HSE06 on r2SCAN geometries gives an In atom (bonded to 6 O at 2.03 to 2.48 Å) in indium zinc oxide (amorphous, 5 In per 1 Zn) (no defects, quench #5) (remark: such values missed their lab check, which had only other elements; a learned potential made the glass) a quadrupole coupling C_Q of ¹¹⁵In of -349 MHz.
LAK on r2SCAN geometries predicts that an In atom (bonded to 5 O; to 6 O without the defect; 3.60 Å from the defect) at interstitial H (charge +1; as a hydroxyl; nearest metals Ga at 2.4 Å, Zn at 2.5 Å, Ga at 3.2 Å, Ga at 3.3 Å and In at 3.4 Å) in amorphous InGaZnO4 (cooled at 270 K/ps) (remark: such values missed their lab check, which had only other elements; a learned potential made the glass; the sign means little, as η is near 1) has a quadrupole coupling C_Q of ¹¹⁵In of -171 MHz.
r²SCAN predicts that an In atom (bonded to 6 O; 2.60 Å from the defect) at interstitial H (charge -1; as a hydroxyl; nearest metals Ga at 2.6 Å, Ga at 2.6 Å, In at 2.6 Å, Ga at 2.6 Å and In at 2.7 Å) in amorphous InGaZnO_x (In/Ga/Zn molar ratio 3/2/1) (remark: such values missed their lab check, which had only other elements; a learned potential made the glass; it may ionize in a larger cell; metals trap two of the electrons, and in HSE06 such forms are almost never as stable as charge +1; the sign means little, as η is near 1) has a quadrupole coupling C_Q of ¹¹⁵In of 229 MHz and a field-gradient asymmetry η of 0.95.
HSE06 on r2SCAN geometries predicts that an In atom (bonded to 6 O at 2.03 to 2.57 Å) in indium gallium oxide (amorphous, 2 In per 1 Ga) (no defects, quench #8) (remark: such values missed their lab check, which had only other elements; a learned potential made the glass) has a quadrupole coupling C_Q of ¹¹⁵In of -411 MHz.
r²SCAN gives an In atom (bonded to 5 O at 2.06 to 2.23 Å) in amorphous In-Ga-Zn oxide (In:Ga:Zn = 5:1:6) (defect-free, quenched sample 7) (remark: such values missed their lab check, which had only other elements; a learned potential made the glass) a quadrupole coupling C_Q of ¹¹⁵In of -143 MHz and a field-gradient asymmetry η of 0.59.
HSE06 on r2SCAN geometries predicts that an In atom (bonded to 6 O; to 5 O without the defect; 3.91 Å from the defect) at an O vacancy (charge +2; the missing O was bonded to 1 In and 2 Ga; nearest metals Ga at 1.8 Å, In at 1.9 Å, Ga at 2.9 Å, Ga at 3.2 Å and In at 3.7 Å) in indium gallium oxide (amorphous, 1 In per 1 Ga) (remark: such values missed their lab check, which had only other elements; a learned potential made the glass) has a quadrupole coupling C_Q of ¹¹⁵In of -208 MHz.
r²SCAN predicts that an In atom (bonded to 5 O; 3.84 Å from the defect) at an O vacancy holding one H (charge -1; as H on metal; the missing O was bonded to 2 In and 2 Zn; nearest metals Zn at 1.7 Å, In at 1.9 Å, Zn at 2.2 Å, In at 2.4 Å and Zn at 3.3 Å) in amorphous InGaZnO_x (In/Ga/Zn molar ratio 3/1/1) (remark: such values missed their lab check, which had only other elements; a learned potential made the glass; it may ionize in a larger cell; metals trap two of the electrons, and in HSE06 such forms are almost never as stable as charge +1) has a quadrupole coupling C_Q of ¹¹⁵In of 180 MHz and a field-gradient asymmetry η of 0.34.
HSE06 on r2SCAN geometries gives an In atom (bonded to 6 O; 3.94 Å from the defect) at interstitial H (charge -1; as H on metal; nearest metals Zn at 1.7 Å, Zn at 1.8 Å, Zn at 1.9 Å, Ga at 3.5 Å and In at 3.5 Å) in amorphous In-Ga-Zn oxide (In:Ga:Zn = 2:1:3) (remark: such values missed their lab check, which had only other elements; a learned potential made the glass; usually not the lowest form at this charge; includes a lasting rearrangement of the glass) a quadrupole coupling C_Q of ¹¹⁵In of 184 MHz.
r²SCAN predicts that an In atom (bonded to 5 O and 1 H; to 5 O without the defect; 2.15 Å from the defect) at two interstitial H from a split H2 (charge 0; as one H on metal and a hydroxyl; the metals nearest to either H are Zn at 1.7 Å, In at 2.1 Å, In at 2.6 Å, In at 2.8 Å and In at 2.9 Å) in amorphous In-Zn oxide (In:Zn = 2:1) (remark: such values missed their lab check, which had only other elements; a learned potential made the glass) has a quadrupole coupling C_Q of ¹¹⁵In of 153 MHz and a field-gradient asymmetry η of 0.57.
HSE06 on r2SCAN geometries predicts that an In atom (bonded to 6 O; 3.13 Å from the defect) at interstitial H (charge -1; as a hydroxyl; nearest metals Ga at 2.5 Å, Ga at 2.6 Å, In at 2.9 Å, In at 3.1 Å and Ga at 3.3 Å) in amorphous In-Ga oxide (In:Ga = 1:2) (remark: such values missed their lab check, which had only other elements; a learned potential made the glass; it may ionize in a larger cell; metals trap two of the electrons, and in HSE06 such forms are almost never as stable as charge +1) has a quadrupole coupling C_Q of ¹¹⁵In of 240 MHz.
HSE06 on r2SCAN geometries gives an In atom (bonded to 6 O; 3.27 Å from the defect) at an O vacancy with one H 2.6 Å away (charge -1; as H on metal; the missing O was bonded to 3 In; the metals nearest to the vacant site are In at 1.5 Å, In at 2.0 Å, In at 2.3 Å, Ga at 3.1 Å and Zn at 3.2 Å) in amorphous In-Ga-Zn oxide (In:Ga:Zn = 2:3:1) (remark: such values missed their lab check, which had only other elements; a learned potential made the glass; metals trap two of the electrons, and in HSE06 such forms are almost never as stable as charge +1; the sign means little, as η is near 1) a quadrupole coupling C_Q of ¹¹⁵In of 157 MHz.
HSE06 on r2SCAN geometries predicts that an In atom (bonded to 5 O; to 6 O without the defect; 2.51 Å from the defect) at an O vacancy (charge +2; the missing O was bonded to 4 In; nearest metals In at 2.2 Å, In at 2.5 Å, In at 2.5 Å, In at 2.6 Å and In at 3.1 Å) in amorphous InGaZnO_x (In/Ga/Zn molar ratio 4/1/1) (remark: such values missed their lab check, which had only other elements; a learned potential made the glass) has a quadrupole coupling C_Q of ¹¹⁵In of 206 MHz.
HSE06 on r2SCAN geometries gives an In atom (bonded to 5 O; 3.83 Å from the defect) at an O vacancy holding one H (charge -1; as H on metal; the missing O was bonded to 3 In and 1 Zn; nearest metals In at 1.6 Å, In at 2.0 Å, Zn at 2.1 Å, In at 2.7 Å and In at 3.4 Å) in amorphous InGaZnO_x (In/Ga/Zn molar ratio 5/1/3) (remark: such values missed their lab check, which had only other elements; a learned potential made the glass; it may ionize in a larger cell; metals trap two of the electrons, and in HSE06 such forms are almost never as stable as charge +1) a quadrupole coupling C_Q of ¹¹⁵In of -246 MHz.
HSE06 on r2SCAN geometries gives an In atom (bonded to 5 O and 1 H; to 6 O without the defect; 2.20 Å from the defect) at an O vacancy holding one H (charge +1; as H on metal; the missing O was bonded to 1 In and 3 Zn; nearest metals Zn at 1.7 Å, Zn at 2.2 Å, In at 2.2 Å, Zn at 2.5 Å and Zn at 3.2 Å) in indium zinc oxide (amorphous, 1 In per 3 Zn) (remark: such values missed their lab check, which had only other elements; a learned potential made the glass; the sign means little, as η is near 1) a quadrupole coupling C_Q of ¹¹⁵In of 236 MHz.
r²SCAN predicts that an In atom (bonded to 5 O and 1 H; to 5 O without the defect; 2.00 Å from the defect) at an O vacancy holding two H (charge +2; as one H on metal and a hydroxyl; the missing O was bonded to 2 In and 1 Zn; nearest metals Zn at 1.9 Å, In at 2.0 Å, In at 2.0 Å, In at 3.2 Å and Zn at 3.9 Å) in amorphous In-Zn oxide (In:Zn = 1:2) (remark: such values missed their lab check, which had only other elements; a learned potential made the glass) has a quadrupole coupling C_Q of ¹¹⁵In of 156 MHz and a field-gradient asymmetry η of 0.33.
LAK on r2SCAN geometries predicts that an In atom (bonded to 6 O; 3.70 Å from the defect) at an O vacancy holding one H (charge +1; as H on metal; the missing O was bonded to 4 In; nearest metals In at 2.3 Å, In at 2.4 Å, In at 2.5 Å, In at 2.6 Å and In at 3.5 Å) in In2O3 in the amorphous phase (remark: such values missed their lab check, which had only other elements; a learned potential made the glass) has a quadrupole coupling C_Q of ¹¹⁵In of -197 MHz.
HSE06 on r2SCAN geometries predicts that an In atom (bonded to 5 O; to 6 O without the defect; 2.45 Å from the defect) at an O vacancy (charge +2; the missing O was bonded to 3 In and 1 Ga; nearest metals In at 2.1 Å, Ga at 2.4 Å, In at 2.5 Å, In at 2.7 Å and Ga at 3.3 Å) in indium gallium oxide (amorphous, 3 In per 1 Ga) (remark: such values missed their lab check, which had only other elements; a learned potential made the glass) has a quadrupole coupling C_Q of ¹¹⁵In of 222 MHz.
LAK on r2SCAN geometries predicts that an In atom (bonded to 5 O; to 6 O without the defect; 3.95 Å from the defect) at interstitial H (charge -1; as H on metal; nearest metals Zn at 1.9 Å, In at 1.9 Å, Zn at 2.2 Å, Zn at 2.5 Å and Zn at 3.2 Å) in amorphous InGaZnO_x (In/Ga/Zn molar ratio 1/1/4) (remark: such values missed their lab check, which had only other elements; a learned potential made the glass; usually not the lowest form at this charge; includes a lasting rearrangement of the glass) has a quadrupole coupling C_Q of ¹¹⁵In of 172 MHz.
HSE06 on r2SCAN geometries gives an In atom (bonded to 4 O; to 5 O without the defect; 2.61 Å from the defect) at an O vacancy (charge 0; the missing O was bonded to 2 In and 1 Ga; nearest metals In at 1.7 Å, Ga at 1.8 Å, In at 2.6 Å, Zn at 3.7 Å and Ga at 3.8 Å) in amorphous InGaZnO_x (In/Ga/Zn molar ratio 10/1/1) (remark: such values missed their lab check, which had only other elements; a learned potential made the glass) a quadrupole coupling C_Q of ¹¹⁵In of -329 MHz.
r²SCAN predicts that an In atom (bonded to 5 O; 3.68 Å from the defect) at interstitial H (charge +1; as a hydroxyl; nearest metals In at 2.6 Å, Zn at 2.6 Å, In at 2.6 Å, In at 2.7 Å and In at 3.2 Å) in amorphous In-Zn oxide (In:Zn = 1:1) (remark: such values missed their lab check, which had only other elements; a learned potential made the glass) has a quadrupole coupling C_Q of ¹¹⁵In of 285 MHz and a field-gradient asymmetry η of 0.31.
HSE06 on r2SCAN geometries predicts that an In atom (bonded to 6 O; 3.63 Å from the defect) at an O vacancy with one H 2.4 Å away (charge -1; as H on metal; the missing O was bonded to 3 Ga; the metals nearest to the vacant site are Ga at 1.4 Å, Zn at 2.0 Å, Ga at 2.3 Å, Zn at 3.0 Å and Ga at 3.2 Å) in amorphous InGaZnO_x (In/Ga/Zn molar ratio 1/2/1) (remark: such values missed their lab check, which had only other elements; a learned potential made the glass; metals trap two of the electrons, and in HSE06 such forms are almost never as stable as charge +1; the sign means little, as η is near 1) has a quadrupole coupling C_Q of ¹¹⁵In of 205 MHz.
LAK on r2SCAN geometries predicts that an In atom (bonded to 5 O; 3.52 Å from the defect) at an O vacancy holding one H (charge -1; as H on metal; the missing O was bonded to 3 In and 1 Zn; nearest metals Zn at 1.7 Å, In at 1.9 Å, In at 2.0 Å, In at 2.4 Å and Ga at 3.7 Å) in amorphous In-Ga-Zn oxide (In:Ga:Zn = 2:1:1) (remark: such values missed their lab check, which had only other elements; a learned potential made the glass; it may ionize in a larger cell; metals trap two of the electrons, and in HSE06 such forms are almost never as stable as charge +1; the sign means little, as η is near 1) has a quadrupole coupling C_Q of ¹¹⁵In of 132 MHz.
HSE06 on r2SCAN geometries predicts that an In atom (bonded to 5 O; 3.66 Å from the defect) at an O vacancy (charge +2; the missing O was bonded to 2 In and 1 Zn; nearest metals In at 2.3 Å, Zn at 2.6 Å, Zn at 2.8 Å, In at 2.9 Å and Zn at 3.2 Å) in amorphous In-Ga-Zn oxide (In:Ga:Zn = 2:1:2) (remark: such values missed their lab check, which had only other elements; a learned potential made the glass) has a quadrupole coupling C_Q of ¹¹⁵In of 292 MHz.
r²SCAN predicts that an In atom (bonded to 6 O at 2.02 to 2.44 Å) in amorphous InGaZnO_x (In/Ga/Zn molar ratio 1/4/1) (no defects, quench #4) (remark: such values missed their lab check, which had only other elements; a learned potential made the glass) has a quadrupole coupling C_Q of ¹¹⁵In of -284 MHz and a field-gradient asymmetry η of 0.56.